First-principles data

Calculations on a layer of atomic N on the Al/Rh-terminated RhAl(110) surface (5.3 N atoms/nm²) with BEEF-vdW on rescaled rev-vdW-DF2 geometries (remark: the same calculation in rev-vdW-DF2 missed its lab check on pure metals; metastable, as a structure with two adatoms bonded lies lower) yield an average adsorption energy per N atom relative to NH3(g) − 3/2 H2(g), negative if exothermic of 1.21 eV.

Calculations on Va_N-Mg_B in hexagonal BN (at the measured lattice, charge +1, spin 1/2, about Cs symmetry, nucleus: B with 3 N at 1.42 to 1.44 Å, 1.42 Å from the atom with the most spin, mean of 2 alike) with r2SCAN on HSE06 geometries yield a nuclear quadrupole coupling constant of ¹¹B of 3.81 MHz and a spin density integrated over the atom's Voronoi cell of -0.001 electrons.